First-principles data

interstitial Ni in amorphous SnO2, in the +3 charge state, mean over the most stable site of each cell
functional: r2SCAN
remark: this method missed its lab check; a learned potential made the glass
nearest-neighbour distance from Ni: 1.83 Å

interstitial Ni in amorphous Hf2Si2O5N2, in the +3 charge state, mean over the most stable site of each cell
functional: r2SCAN
remark: this method missed its lab check; a learned potential made the glass; charge or spin leaves the guest in some cells
nearest-neighbour distance from Ni: 1.96 Å